Relaxed structures from a DFT study of P at the coincidence interface of Rh(111) with two sheets of graphene

They can include metastable forms and reference structures, such as a clean host or a free molecule. Learned potentials proposed many of the starting structures, and made any amorphous part.

A periodic cell (C64PRh90), relaxed in r2SCAN+rVV10 with the first 45 atoms held:
155
Lattice="9.3746 2.3196 0 -6.6962 6.9589 0 0 0 22.1977" pbc="T T T"
C -3.356 3.497 15.655
C 5.347 3.485 15.655
C 4 3.873 15.656
C 6.356 4.457 15.656
C 3.663 5.233 15.655
C 4.673 6.205 15.656
C 5.68 2.144 15.91
C 3.005 2.914 15.913
C 7.684 4.075 15.913
C -2.361 4.456 15.91
C 2.336 5.615 15.91
C 4.34 7.546 15.913
C 4.676 1.186 16.094
C 3.344 1.572 16.113
C 7.012 1.767 16.105
C -0.698 2.72 16.113
C 8.012 2.727 16.094
C 1.674 3.304 16.094
C -1.03 4.066 16.094
C 1.343 4.65 16.105
C -2.7 5.798 16.105
C -4.032 6.185 16.094
C 2.008 6.963 16.094
C 3.008 7.923 16.113
C 2.346 0.584 16.37
C 0.992 0.979 16.419
C 0.657 2.349 16.37
C 9.347 2.323 16.37
C -0.012 5.023 16.354
C -0.347 6.391 16.391
C -1.7 6.785 16.354
C 0.67 7.366 16.354
Rh 0.968 2.531 18.628
Rh 9.034 2.502 18.628
Rh -0.329 4.842 18.623
Rh -4.348 7.182 18.628
Rh -1.699 7.15 18.623
Rh 0.985 7.182 18.623
Rh -1.703 2.513 18.7
Rh 3.668 2.546 18.7
Rh 6.334 2.536 18.697
Rh -3.027 4.827 18.697
Rh 5.01 4.845 18.724
Rh 2.348 4.853 18.697
Rh 3.69 7.157 18.7
Rh 0.991 0.979 0.807
Rh 3.676 0.979 0.801
Rh -3.029 3.3 0.807
Rh -0.351 3.305 0.802
Rh 2.332 3.298 0.805
Rh 5.012 3.3 0.807
Rh 7.687 3.299 0.806
Rh -4.367 5.617 0.806
Rh -1.689 5.621 0.8
Rh 0.989 5.615 0.8
Rh 3.669 5.615 0.807
Rh -0.345 7.937 0.801
Rh 2.327 7.932 0.802
Rh -1.687 2.521 3
Rh 0.989 2.523 3.001
Rh 3.664 2.527 3
Rh 6.351 2.525 2.998
Rh 9.029 2.526 3.001
Rh -3.029 4.848 2.997
Rh -0.35 4.843 2.993
Rh 2.327 4.843 2.997
Rh 5.008 4.845 3.002
Rh -4.369 7.168 3
Rh -1.69 7.167 2.994
Rh 0.993 7.165 2.994
Rh 3.672 7.167 3
Rh 5.008 1.738 5.175
Rh -0.351 1.755 5.197
Rh 2.332 1.753 5.196
Rh -1.677 4.081 5.174
Rh 0.993 4.075 5.194
Rh 3.668 4.072 5.197
Rh 6.348 4.073 5.198
Rh -5.708 6.389 5.197
Rh -3.028 6.388 5.195
Rh -0.35 6.392 5.198
Rh 2.315 6.399 5.174
Rh 5.007 6.393 5.197
Rh 0.986 8.713 5.196
Rh 0.99 0.979 7.362
Rh 3.672 0.987 7.358
Rh -3.032 3.299 7.375
Rh -0.359 3.3 7.357
Rh 2.317 3.293 7.363
Rh 5.008 3.301 7.372
Rh 7.696 3.292 7.366
Rh -4.366 5.631 7.367
Rh -1.692 5.621 7.364
Rh 0.989 5.617 7.362
Rh 3.67 5.615 7.373
Rh -0.348 7.94 7.364
Rh 2.334 7.929 7.36
P 5.014 4.851 9.248
Rh -1.707 2.511 9.532
Rh 0.971 2.523 9.516
Rh 6.35 2.526 9.527
Rh 9.036 2.509 9.517
Rh 3.663 2.555 9.531
Rh -0.356 4.839 9.507
Rh 2.314 4.843 9.525
Rh -3.025 4.853 9.531
Rh 3.692 7.145 9.534
Rh -4.361 7.181 9.519
Rh -1.695 7.176 9.509
Rh 0.997 7.166 9.507
C 5.08 4.794 12.547
C -1.616 1.701 12.648
C 4.41 2.472 12.63
C 3.071 2.861 12.625
C -1.949 3.055 12.629
C 6.753 3.052 12.647
C -3.289 3.441 12.574
C 5.414 3.441 12.588
C 2.735 4.217 12.622
C -3.623 4.795 12.609
C -4.965 5.183 12.617
C 3.74 5.182 12.575
C 3.403 6.536 12.619
C -0.278 1.315 12.708
C 2.067 1.895 12.69
C 0.728 2.282 12.708
C 0.393 3.636 12.743
C -0.946 4.022 12.735
C 1.398 4.603 12.734
C -2.619 5.76 12.724
C -5.3 6.534 12.688
C -6.639 6.921 12.716
C 2.066 6.921 12.741
C -2.954 7.113 12.733
C -4.294 7.5 12.695
C -1.951 8.08 12.738
C -1.281 5.374 12.792
C 1.063 5.955 12.8
C -0.613 7.694 12.808
C 1.73 8.274 12.758
C 0.391 8.66 12.758
C -0.277 6.341 12.851
Rh -0.339 1.75 20.842
Rh 2.324 1.746 20.842
Rh 5.012 1.739 20.832
Rh -1.676 4.08 20.831
Rh 0.987 4.06 20.823
Rh 3.661 4.064 20.843
Rh 6.36 4.067 20.843
Rh -5.708 6.401 20.842
Rh -3.034 6.401 20.824
Rh -0.348 6.392 20.825
Rh 2.318 6.396 20.832
Rh 5.007 6.403 20.843
Rh 1.004 8.713 20.824

A periodic cell (C64PRh91), relaxed in r2SCAN+rVV10 with the first 45 atoms held:
156
Lattice="9.3746 2.3196 0 -6.6962 6.9589 0 0 0 22.1977" pbc="T T T"
C -3.356 3.497 15.655
C 5.347 3.485 15.655
C 4 3.873 15.656
C 6.356 4.457 15.656
C 3.663 5.233 15.655
C 4.673 6.205 15.656
C 5.68 2.144 15.91
C 3.005 2.914 15.913
C 7.684 4.075 15.913
C -2.361 4.456 15.91
C 2.336 5.615 15.91
C 4.34 7.546 15.913
C 4.676 1.186 16.094
C 3.344 1.572 16.113
C 7.012 1.767 16.105
C -0.698 2.72 16.113
C 8.012 2.727 16.094
C 1.674 3.304 16.094
C -1.03 4.066 16.094
C 1.343 4.65 16.105
C -2.7 5.798 16.105
C -4.032 6.185 16.094
C 2.008 6.963 16.094
C 3.008 7.923 16.113
C 2.346 0.584 16.37
C 0.992 0.979 16.419
C 0.657 2.349 16.37
C 9.347 2.323 16.37
C -0.012 5.023 16.354
C -0.347 6.391 16.391
C -1.7 6.785 16.354
C 0.67 7.366 16.354
Rh 0.968 2.531 18.628
Rh 9.034 2.502 18.628
Rh -0.329 4.842 18.623
Rh -4.348 7.182 18.628
Rh -1.699 7.15 18.623
Rh 0.985 7.182 18.623
Rh -1.703 2.513 18.7
Rh 3.668 2.546 18.7
Rh 6.334 2.536 18.697
Rh -3.027 4.827 18.697
Rh 5.01 4.845 18.724
Rh 2.348 4.853 18.697
Rh 3.69 7.157 18.7
Rh 0.995 0.977 0.8
Rh 3.68 0.977 0.796
Rh -3.02 3.298 0.797
Rh -0.343 3.303 0.792
Rh 2.336 3.298 0.796
Rh 5.015 3.3 0.796
Rh 7.69 3.295 0.799
Rh -4.36 5.616 0.798
Rh -1.682 5.618 0.787
Rh 0.997 5.616 0.787
Rh 3.677 5.615 0.794
Rh -0.343 7.935 0.788
Rh 2.333 7.931 0.793
Rh -1.678 2.524 2.982
Rh 0.998 2.524 2.988
Rh 3.672 2.522 2.984
Rh 6.361 2.518 2.976
Rh 9.038 2.522 2.99
Rh -0.341 4.845 2.979
Rh 2.333 4.844 2.981
Rh 5.015 4.849 2.983
Rh -3.019 4.852 2.983
Rh -4.361 7.165 2.994
Rh -1.681 7.163 2.982
Rh 1.001 7.162 2.98
Rh 3.678 7.169 2.988
Rh -0.353 1.76 5.16
Rh 2.338 1.754 5.176
Rh 5.031 1.76 5.155
Rh -1.681 4.073 5.169
Rh 0.998 4.072 5.175
Rh 3.678 4.062 5.173
Rh 6.362 4.06 5.17
Rh -5.695 6.388 5.185
Rh -3.018 6.393 5.18
Rh -0.34 6.396 5.177
Rh 2.342 6.388 5.175
Rh 5.018 6.375 5.164
Rh 1.004 8.705 5.179
Rh -3.011 3.285 7.323
Rh -0.344 3.305 7.325
Rh 2.341 3.312 7.329
Rh 5.032 3.304 7.33
Rh 7.712 3.286 7.346
Rh -1.676 5.616 7.331
Rh 1.003 5.619 7.343
Rh 3.685 5.61 7.34
Rh -0.353 7.938 7.35
Rh 2.337 7.928 7.347
Rh 0.998 0.96 7.354
Rh 3.682 0.964 7.352
Rh -4.357 5.601 7.36
P 2.338 0.805 9.246
Rh -2.948 4.777 9.448
Rh -1.657 2.507 9.491
Rh 6.374 2.525 9.496
Rh 9.049 2.495 9.527
Rh 0.959 2.601 9.517
Rh 3.737 2.601 9.523
Rh -0.348 4.884 9.493
Rh 2.331 4.857 9.505
Rh 5.048 4.88 9.499
Rh -1.704 7.147 9.526
Rh 3.635 7.113 9.48
Rh 0.984 7.165 9.501
Rh -4.261 6.378 10.894
C 4.885 4.954 12.549
C 6.559 3.209 12.629
C 5.219 3.595 12.567
C 3.542 5.341 12.627
C 5.892 5.915 12.65
C 4.215 2.631 12.673
C 2.873 3.02 12.708
C -2.143 3.214 12.677
C 7.565 4.18 12.655
C 2.537 4.375 12.672
C 3.203 6.685 12.747
C 4.556 1.288 12.834
C -0.475 1.476 12.778
C 6.892 1.86 12.765
C 1.87 2.065 12.839
C 0.531 2.443 12.805
C 9.225 2.444 12.834
C 0.197 3.795 12.801
C -1.142 4.179 12.805
C 1.202 4.762 12.79
C -3.817 4.942 12.804
C 0.866 6.113 12.847
C 1.869 7.078 12.824
C 4.209 7.651 12.82
C -0.806 7.854 12.85
C 1.532 8.432 12.824
C 2.205 0.711 12.903
C -1.47 5.53 12.897
C -2.807 5.915 12.91
C -0.471 6.501 12.91
C -5.505 6.696 12.89
C -3.143 7.279 12.919
Rh -0.336 1.748 20.836
Rh 2.327 1.745 20.838
Rh 5.014 1.736 20.825
Rh -1.673 4.079 20.828
Rh 0.989 4.059 20.817
Rh 3.665 4.062 20.838
Rh 6.364 4.066 20.838
Rh -5.703 6.401 20.838
Rh -3.032 6.401 20.819
Rh -0.344 6.391 20.817
Rh 2.322 6.396 20.827
Rh 5.011 6.403 20.837
Rh 1.008 8.712 20.819

A periodic cell (C64PRh90), relaxed in r2SCAN+rVV10 with the first 45 atoms held:
155
Lattice="9.3746 2.3196 0 -6.6962 6.9589 0 0 0 22.1977" pbc="T T T"
C -3.356 3.497 15.655
C 5.347 3.485 15.655
C 4 3.873 15.656
C 6.356 4.457 15.656
C 3.663 5.233 15.655
C 4.673 6.205 15.656
C 5.68 2.144 15.91
C 3.005 2.914 15.913
C 7.684 4.075 15.913
C -2.361 4.456 15.91
C 2.336 5.615 15.91
C 4.34 7.546 15.913
C 4.676 1.186 16.094
C 3.344 1.572 16.113
C 7.012 1.767 16.105
C -0.698 2.72 16.113
C 8.012 2.727 16.094
C 1.674 3.304 16.094
C -1.03 4.066 16.094
C 1.343 4.65 16.105
C -2.7 5.798 16.105
C -4.032 6.185 16.094
C 2.008 6.963 16.094
C 3.008 7.923 16.113
C 2.346 0.584 16.37
C 0.992 0.979 16.419
C 0.657 2.349 16.37
C 9.347 2.323 16.37
C -0.012 5.023 16.354
C -0.347 6.391 16.391
C -1.7 6.785 16.354
C 0.67 7.366 16.354
Rh 0.968 2.531 18.628
Rh 9.034 2.502 18.628
Rh -0.329 4.842 18.623
Rh -4.348 7.182 18.628
Rh -1.699 7.15 18.623
Rh 0.985 7.182 18.623
Rh -1.703 2.513 18.7
Rh 3.668 2.546 18.7
Rh 6.334 2.536 18.697
Rh -3.027 4.827 18.697
Rh 5.01 4.845 18.724
Rh 2.348 4.853 18.697
Rh 3.69 7.157 18.7
Rh 0.994 0.979 0.805
Rh 3.677 0.979 0.805
Rh -3.029 3.299 0.801
Rh -0.349 3.306 0.806
Rh 2.332 3.3 0.803
Rh 5.012 3.3 0.805
Rh 7.687 3.3 0.804
Rh -4.358 5.611 0.819
Rh -1.686 5.62 0.795
Rh 0.99 5.622 0.797
Rh 3.662 5.612 0.817
Rh -0.347 7.939 0.801
Rh 2.329 7.943 0.817
Rh -1.683 2.527 2.998
Rh 0.988 2.526 2.999
Rh 3.667 2.528 3
Rh 6.352 2.526 2.999
Rh 9.03 2.529 3.008
Rh -0.349 4.843 2.993
Rh 2.326 4.846 3
Rh 5.013 4.847 2.995
Rh -3.023 4.851 3.001
Rh -4.366 7.169 3.003
Rh -1.687 7.168 2.998
Rh 0.992 7.168 3
Rh 3.674 7.168 3.007
Rh -0.344 1.773 5.196
Rh 2.327 1.758 5.192
Rh 5.01 1.756 5.202
Rh -1.668 4.069 5.189
Rh 0.989 4.069 5.191
Rh 3.674 4.08 5.197
Rh 6.355 4.081 5.191
Rh -5.705 6.391 5.199
Rh -3.026 6.39 5.203
Rh -0.343 6.387 5.192
Rh 2.333 6.396 5.198
Rh 5.011 6.394 5.204
Rh 0.991 8.716 5.206
Rh 0.972 0.995 7.341
Rh 2.311 3.294 7.337
Rh 0.984 5.585 7.345
Rh 3.662 0.983 7.36
Rh -3.002 3.315 7.365
Rh 5.011 3.311 7.365
Rh 7.697 3.349 7.361
Rh -4.368 5.618 7.365
Rh -1.663 5.593 7.353
Rh 3.656 5.619 7.364
Rh -0.354 7.933 7.363
Rh 2.322 7.946 7.358
P -0.551 3.265 7.753
Rh 0.952 2.537 9.47
Rh 3.657 2.526 9.505
Rh 6.336 2.506 9.511
Rh 9.025 2.518 9.512
Rh -0.365 4.843 9.518
Rh 2.313 4.838 9.503
Rh 4.976 4.845 9.53
Rh -3.045 4.87 9.527
Rh -4.375 7.179 9.504
Rh -1.7 7.179 9.505
Rh 0.978 7.162 9.495
Rh 3.653 7.17 9.504
Rh -1.727 2.517 9.606
C 5.335 3.487 12.533
C 5 4.845 12.469
C 3.658 5.233 12.54
C 6.008 5.814 12.535
C 4.331 2.521 12.61
C 2.991 2.911 12.621
C -2.027 3.107 12.605
C 6.674 3.101 12.602
C 7.681 4.07 12.612
C 2.654 4.266 12.613
C -3.702 4.846 12.612
C 3.324 6.586 12.614
C 4.331 7.552 12.624
C 2.323 0.591 12.709
C 4.666 1.171 12.736
C -0.356 1.365 12.696
C 7.008 1.751 12.733
C 1.988 1.945 12.698
C 0.649 2.332 12.714
C 9.352 2.331 12.708
C -1.025 4.072 12.742
C 1.318 4.653 12.742
C -2.699 5.809 12.739
C -5.379 6.583 12.698
C 1.987 6.971 12.737
C -3.034 7.163 12.748
C 1.651 8.324 12.745
C 0.314 3.686 12.755
C -1.361 5.423 12.802
C 0.984 6.005 12.8
C -0.692 7.744 12.796
C -0.356 6.391 12.852
Rh 2.325 1.747 20.843
Rh 5.011 1.739 20.834
Rh -0.338 1.75 20.843
Rh -1.676 4.08 20.832
Rh 0.987 4.062 20.823
Rh 3.662 4.067 20.843
Rh 6.362 4.068 20.842
Rh -5.704 6.398 20.847
Rh -3.037 6.402 20.825
Rh -0.348 6.393 20.824
Rh 2.32 6.402 20.836
Rh 5.002 6.404 20.845
Rh 1.006 8.712 20.825

A periodic cell (C64Rh91), relaxed in r2SCAN+rVV10 with the first 45 atoms held:
155
Lattice="9.3746 2.3196 0 -6.6962 6.9589 0 0 0 22.1977" pbc="T T T"
C -3.356 3.497 15.655
C 5.347 3.485 15.655
C 4 3.873 15.656
C 6.356 4.457 15.656
C 3.663 5.233 15.655
C 4.673 6.205 15.656
C 5.68 2.144 15.91
C 3.005 2.914 15.913
C 7.684 4.075 15.913
C -2.361 4.456 15.91
C 2.336 5.615 15.91
C 4.34 7.546 15.913
C 4.676 1.186 16.094
C 3.344 1.572 16.113
C 7.012 1.767 16.105
C -0.698 2.72 16.113
C 8.012 2.727 16.094
C 1.674 3.304 16.094
C -1.03 4.066 16.094
C 1.343 4.65 16.105
C -2.7 5.798 16.105
C -4.032 6.185 16.094
C 2.008 6.963 16.094
C 3.008 7.923 16.113
C 2.346 0.584 16.37
C 0.992 0.979 16.419
C 0.657 2.349 16.37
C 9.347 2.323 16.37
C -0.012 5.023 16.354
C -0.347 6.391 16.391
C -1.7 6.785 16.354
C 0.67 7.366 16.354
Rh 0.968 2.531 18.628
Rh 9.034 2.502 18.628
Rh -0.329 4.842 18.623
Rh -4.348 7.182 18.628
Rh -1.699 7.15 18.623
Rh 0.985 7.182 18.623
Rh -1.703 2.513 18.7
Rh 3.668 2.546 18.7
Rh 6.334 2.536 18.697
Rh -3.027 4.827 18.697
Rh 5.01 4.845 18.724
Rh 2.348 4.853 18.697
Rh 3.69 7.157 18.7
Rh 0.992 0.979 0.808
Rh 3.676 0.978 0.805
Rh -3.028 3.299 0.805
Rh -0.349 3.304 0.805
Rh 2.332 3.299 0.807
Rh 5.011 3.3 0.805
Rh 7.687 3.298 0.807
Rh -4.365 5.616 0.808
Rh -1.687 5.618 0.799
Rh 0.991 5.617 0.799
Rh 3.67 5.615 0.805
Rh -0.347 7.937 0.799
Rh 2.328 7.932 0.805
Rh -1.686 2.523 3.001
Rh 0.99 2.524 3.002
Rh 3.667 2.526 3.002
Rh 6.351 2.523 2.997
Rh 9.029 2.525 3.002
Rh -3.025 4.849 2.998
Rh -0.35 4.844 2.997
Rh 2.327 4.844 2.997
Rh 5.009 4.845 2.995
Rh -4.367 7.167 3.003
Rh -1.688 7.167 2.997
Rh 0.993 7.164 2.997
Rh 3.671 7.167 3.001
Rh -0.35 1.754 5.197
Rh 2.331 1.755 5.197
Rh 5.009 1.755 5.196
Rh -1.688 4.073 5.195
Rh 0.991 4.075 5.195
Rh 3.67 4.075 5.197
Rh 6.346 4.073 5.196
Rh -5.704 6.391 5.197
Rh -3.025 6.392 5.195
Rh -0.348 6.393 5.195
Rh 2.331 6.392 5.196
Rh 5.009 6.391 5.196
Rh 0.99 8.711 5.194
Rh 0.99 0.98 7.358
Rh 3.669 0.98 7.36
Rh -3.028 3.298 7.365
Rh -0.348 3.299 7.36
Rh 2.331 3.299 7.363
Rh 5.009 3.302 7.366
Rh 7.687 3.301 7.361
Rh -4.368 5.618 7.363
Rh -1.689 5.618 7.362
Rh 0.992 5.618 7.363
Rh 3.67 5.618 7.366
Rh -0.349 7.94 7.362
Rh 2.329 7.939 7.36
Rh -1.685 2.525 9.516
Rh 0.985 2.523 9.512
Rh 3.67 2.524 9.516
Rh 6.357 2.52 9.512
Rh 9.031 2.521 9.511
Rh -0.356 4.845 9.509
Rh 2.322 4.839 9.517
Rh 5.01 4.846 9.53
Rh -3.03 4.854 9.514
Rh -4.366 7.171 9.511
Rh -1.687 7.167 9.507
Rh 0.99 7.158 9.508
Rh 3.665 7.167 9.517
C 5.365 3.599 12.543
C 5.031 4.956 12.481
C 3.688 5.344 12.538
C -1.665 1.863 12.626
C 4.361 2.632 12.615
C 3.021 3.022 12.618
C -1.998 3.218 12.624
C 6.704 3.213 12.617
C -3.336 3.606 12.557
C 2.684 4.378 12.599
C -3.671 4.957 12.64
C -5.013 5.344 12.646
C 3.355 6.697 12.617
C 0.008 0.124 12.718
C 2.353 0.703 12.73
C -0.327 1.477 12.701
C 7.037 1.864 12.741
C 2.018 2.056 12.7
C 0.678 2.444 12.706
C 0.344 3.798 12.742
C -0.996 4.184 12.745
C 1.348 4.765 12.726
C -5.348 6.695 12.718
C 2.017 7.083 12.736
C 4.696 1.283 12.75
C -1.331 5.535 12.814
C -2.669 5.921 12.767
C 1.013 6.117 12.792
C -3.004 7.275 12.772
C -0.662 7.856 12.806
C 1.681 8.436 12.751
C -0.326 6.503 12.857
Rh -0.339 1.75 20.843
Rh 2.324 1.747 20.843
Rh 5.011 1.739 20.833
Rh -1.676 4.081 20.833
Rh 0.986 4.06 20.823
Rh 3.661 4.064 20.842
Rh 6.361 4.068 20.842
Rh -5.707 6.402 20.843
Rh -3.034 6.403 20.824
Rh -0.348 6.392 20.824
Rh 2.318 6.397 20.833
Rh 5.007 6.404 20.842
Rh 1.005 8.713 20.824

A slab (C64PRh91), relaxed in r2SCAN+rVV10 with the first 45 atoms held:
156
Lattice="9.3746 2.3196 0 -6.6962 6.9589 0 0 0 32.23" pbc="T T F"
C -3.356 3.497 9.67
C 5.347 3.485 9.67
C 4 3.873 9.671
C 6.356 4.457 9.671
C 3.663 5.233 9.67
C 4.673 6.205 9.671
C 5.68 2.144 9.925
C 3.005 2.914 9.928
C 7.684 4.075 9.928
C -2.361 4.456 9.925
C 2.336 5.615 9.925
C 4.34 7.546 9.928
C 4.676 1.186 10.109
C 3.344 1.572 10.128
C 7.012 1.767 10.12
C -0.698 2.72 10.128
C 8.012 2.727 10.109
C 1.674 3.304 10.109
C -1.03 4.066 10.109
C 1.343 4.65 10.12
C -2.7 5.798 10.12
C -4.032 6.185 10.109
C 2.008 6.963 10.109
C 3.008 7.923 10.128
C 2.346 0.584 10.385
C 0.992 0.979 10.434
C 0.657 2.349 10.385
C 9.347 2.323 10.385
C -0.012 5.023 10.369
C -0.347 6.391 10.406
C -1.7 6.785 10.369
C 0.67 7.366 10.369
Rh 0.968 2.531 12.643
Rh 9.034 2.502 12.643
Rh -0.329 4.842 12.638
Rh -4.348 7.182 12.643
Rh -1.699 7.15 12.638
Rh 0.985 7.182 12.638
Rh -1.703 2.513 12.715
Rh 3.668 2.546 12.715
Rh 6.334 2.536 12.712
Rh -3.027 4.827 12.712
Rh 5.01 4.845 12.739
Rh 2.348 4.853 12.712
Rh 3.69 7.157 12.715
C -3.353 3.568 6.527
C 5.352 3.567 6.522
C 5.017 4.921 6.496
C 3.677 5.308 6.531
C 4.682 1.249 6.643
C -1.679 1.828 6.589
C 7.026 1.829 6.64
C 4.347 2.601 6.574
C 3.008 2.988 6.595
C -2.014 3.181 6.573
C 6.691 3.181 6.57
C -1.01 4.147 6.642
C 2.673 4.341 6.58
C 1.335 4.727 6.647
C -3.688 4.921 6.582
C -5.027 5.307 6.603
C -2.684 5.887 6.647
C 3.343 6.661 6.584
C 2.005 7.047 6.649
C -0.005 0.088 6.668
C 2.339 0.668 6.671
C -0.341 1.442 6.654
C 2.004 2.022 6.659
C 0.665 2.408 6.666
C 0.33 3.761 6.661
C -1.345 5.5 6.669
C 1 6.081 6.671
C -0.34 6.467 6.694
C -5.362 6.66 6.663
C -3.018 7.241 6.665
C -0.675 7.821 6.666
C 1.669 8.4 6.663
Rh 5.012 1.739 14.85
Rh -1.675 4.081 14.849
Rh 0.987 4.059 14.84
Rh -3.033 6.402 14.839
Rh -0.347 6.392 14.84
Rh 2.319 6.398 14.849
Rh 1.006 8.713 14.841
Rh -0.338 1.749 14.861
Rh 2.324 1.746 14.859
Rh 3.66 4.064 14.86
Rh 6.361 4.068 14.858
Rh -5.706 6.4 14.861
Rh 5.007 6.404 14.859
Rh 0.992 0.978 17.027
Rh 3.676 0.978 17.019
Rh -3.028 3.3 17.019
Rh -0.349 3.304 17.021
Rh 2.332 3.299 17.023
Rh 5.012 3.301 17.02
Rh 7.688 3.3 17.026
Rh -4.366 5.617 17.024
Rh -1.687 5.619 17.014
Rh 0.991 5.618 17.013
Rh 3.67 5.617 17.02
Rh -0.347 7.939 17.015
Rh 2.325 7.935 17.023
Rh -1.685 2.527 19.218
Rh 0.993 2.526 19.222
Rh 3.668 2.526 19.218
Rh 6.35 2.524 19.215
Rh 9.03 2.527 19.227
Rh -0.349 4.845 19.212
Rh 2.327 4.845 19.213
Rh 5.01 4.846 19.21
Rh -3.023 4.85 19.213
Rh -4.362 7.166 19.221
Rh -1.686 7.166 19.212
Rh 0.991 7.163 19.213
Rh 3.672 7.167 19.22
Rh -0.347 1.75 21.416
Rh 2.327 1.759 21.412
Rh 5.009 1.752 21.414
Rh -1.685 4.069 21.413
Rh 0.993 4.077 21.414
Rh 3.673 4.074 21.414
Rh 6.348 4.065 21.407
Rh -5.706 6.393 21.415
Rh -3.027 6.393 21.412
Rh -0.343 6.396 21.411
Rh 2.339 6.395 21.407
Rh 5.014 6.391 21.414
Rh 0.995 8.713 21.411
Rh 0.997 0.982 23.586
Rh 3.671 0.969 23.584
Rh -3.014 3.304 23.583
Rh -0.356 3.31 23.587
Rh 2.329 3.304 23.583
Rh 5.01 3.294 23.582
Rh 7.686 3.302 23.586
Rh -4.351 5.624 23.586
Rh -1.684 5.62 23.579
Rh 0.985 5.627 23.585
Rh 3.677 5.622 23.581
Rh -0.349 7.926 23.586
Rh 2.331 7.935 23.585
Rh -1.681 2.5 25.731
Rh 0.998 2.523 25.735
Rh 3.663 2.536 25.735
Rh 6.35 2.535 25.735
Rh 9.029 2.528 25.73
Rh 5.007 4.835 25.734
Rh 2.344 4.85 25.734
Rh -4.391 7.175 25.729
Rh 1.014 7.186 25.73
Rh 3.664 7.164 25.736
Rh -3.091 4.803 25.81
Rh -0.277 4.813 25.811
Rh -1.69 7.244 25.81
P -1.689 5.619 27.339

A slab (C64PRh91), relaxed in r2SCAN+rVV10 with the first 45 atoms held:
156
Lattice="9.3746 2.3196 0 -6.6962 6.9589 0 0 0 32.23" pbc="T T F"
C -3.356 3.497 9.67
C 5.347 3.485 9.67
C 4 3.873 9.671
C 6.356 4.457 9.671
C 3.663 5.233 9.67
C 4.673 6.205 9.671
C 5.68 2.144 9.925
C 3.005 2.914 9.928
C 7.684 4.075 9.928
C -2.361 4.456 9.925
C 2.336 5.615 9.925
C 4.34 7.546 9.928
C 4.676 1.186 10.109
C 3.344 1.572 10.128
C 7.012 1.767 10.12
C -0.698 2.72 10.128
C 8.012 2.727 10.109
C 1.674 3.304 10.109
C -1.03 4.066 10.109
C 1.343 4.65 10.12
C -2.7 5.798 10.12
C -4.032 6.185 10.109
C 2.008 6.963 10.109
C 3.008 7.923 10.128
C 2.346 0.584 10.385
C 0.992 0.979 10.434
C 0.657 2.349 10.385
C 9.347 2.323 10.385
C -0.012 5.023 10.369
C -0.347 6.391 10.406
C -1.7 6.785 10.369
C 0.67 7.366 10.369
Rh 0.968 2.531 12.643
Rh 9.034 2.502 12.643
Rh -0.329 4.842 12.638
Rh -4.348 7.182 12.643
Rh -1.699 7.15 12.638
Rh 0.985 7.182 12.638
Rh -1.703 2.513 12.715
Rh 3.668 2.546 12.715
Rh 6.334 2.536 12.712
Rh -3.027 4.827 12.712
Rh 5.01 4.845 12.739
Rh 2.348 4.853 12.712
Rh 3.69 7.157 12.715
C 5.311 3.513 6.534
C 4.976 4.867 6.504
C 3.636 5.254 6.541
C 5.981 5.834 6.535
C 4.307 2.548 6.59
C 2.967 2.934 6.611
C -2.054 3.128 6.583
C 6.651 3.127 6.583
C 7.655 4.094 6.602
C 2.632 4.288 6.593
C -3.728 4.868 6.591
C 3.302 6.607 6.594
C 4.307 7.573 6.613
C 2.298 0.615 6.687
C 4.641 1.195 6.66
C -0.381 1.388 6.67
C 6.985 1.775 6.656
C 1.964 1.968 6.676
C 0.624 2.354 6.683
C 9.329 2.354 6.684
C 0.289 3.708 6.678
C -1.051 4.093 6.656
C 1.294 4.674 6.663
C -1.386 5.447 6.683
C -2.725 5.833 6.66
C 0.959 6.027 6.687
C -0.381 6.414 6.712
C -5.403 6.606 6.677
C 1.964 6.993 6.663
C -3.059 7.187 6.681
C -0.716 7.768 6.683
C 1.628 8.347 6.679
Rh -1.677 4.079 14.848
Rh 0.986 4.06 14.841
Rh -3.034 6.402 14.84
Rh -0.346 6.392 14.842
Rh 2.319 6.397 14.85
Rh 1.005 8.713 14.841
Rh -0.338 1.749 14.86
Rh 2.325 1.747 14.86
Rh 5.012 1.739 14.85
Rh 3.66 4.066 14.857
Rh 6.361 4.069 14.859
Rh -5.704 6.4 14.858
Rh 5.008 6.404 14.861
Rh 0.992 0.979 17.022
Rh 3.677 0.979 17.02
Rh -3.028 3.3 17.023
Rh -0.351 3.305 17.018
Rh 2.332 3.3 17.021
Rh 5.012 3.301 17.021
Rh 7.687 3.298 17.023
Rh -4.365 5.617 17.026
Rh -1.689 5.62 17.014
Rh 0.99 5.618 17.014
Rh 3.67 5.616 17.023
Rh -0.347 7.938 17.017
Rh 2.327 7.932 17.02
Rh -1.684 2.525 19.216
Rh 0.991 2.524 19.218
Rh 3.665 2.53 19.217
Rh 6.355 2.526 19.216
Rh 9.035 2.526 19.219
Rh -3.026 4.848 19.218
Rh -0.35 4.841 19.212
Rh 2.328 4.844 19.211
Rh 5.01 4.848 19.215
Rh -4.367 7.167 19.218
Rh -1.691 7.169 19.215
Rh 0.995 7.161 19.215
Rh 3.674 7.168 19.223
Rh 5.008 1.74 21.396
Rh -0.349 1.755 21.416
Rh 2.332 1.752 21.417
Rh -1.684 4.073 21.414
Rh 0.994 4.075 21.412
Rh 3.671 4.072 21.414
Rh 6.348 4.075 21.415
Rh -5.704 6.393 21.419
Rh -3.024 6.391 21.415
Rh -0.333 6.397 21.395
Rh 2.335 6.392 21.415
Rh 5.011 6.391 21.428
Rh 0.982 8.721 21.396
Rh 0.992 0.974 23.584
Rh 3.671 0.976 23.586
Rh -3.03 3.306 23.598
Rh -0.352 3.305 23.583
Rh 2.338 3.304 23.584
Rh 5.012 3.293 23.563
Rh 7.686 3.304 23.586
Rh -4.366 5.612 23.598
Rh -1.68 5.625 23.565
Rh 0.997 5.622 23.587
Rh 3.679 5.622 23.597
Rh -0.346 7.939 23.581
Rh 2.323 7.941 23.565
Rh -1.654 2.51 25.739
Rh 0.992 2.528 25.727
Rh 3.677 2.534 25.725
Rh 6.351 2.531 25.726
Rh 9.029 2.519 25.725
Rh 2.301 4.828 25.738
Rh -0.356 4.851 25.726
Rh -4.366 7.204 25.739
Rh -1.69 7.168 25.726
Rh 0.993 7.164 25.726
Rh 5.014 4.813 25.833
Rh -2.997 4.868 25.832
Rh 3.64 7.18 25.829
P 5.01 6.396 27.417
